1. Al2Ni in Immm, No. 71, ε_biax = -2.4% in the (001) plane, all other strains zero: DFT (PBE) mean nearest-neighbour distance 2.524 angstrom, smallest first-neighbour distance of nickel 2.533 angstrom, longest Ni–neighbour distance in the first coordination sphere 2.739 angstrom
2. carbon, ultrathin sheet, -1% in-plane uniaxial strain perpendicular to the shortest lattice vector: DFT (PBE) lowest optical phonon frequency at Γ (imaginary shown as negative) 874.0 1/cm
3. Al4CoRh2Ru in P4mm, No. 99, (001) biaxial strain, ε = -2.25%: MACE-MPA-0 (machine-learned potential) V/N 12.8 Å³/atom
4. Al4CuRh in P4/mmm, No. 123: PET-OMat-S (machine-learned potential) lowest optical phonon frequency at Γ (imaginary shown as negative) 92.86 1/cm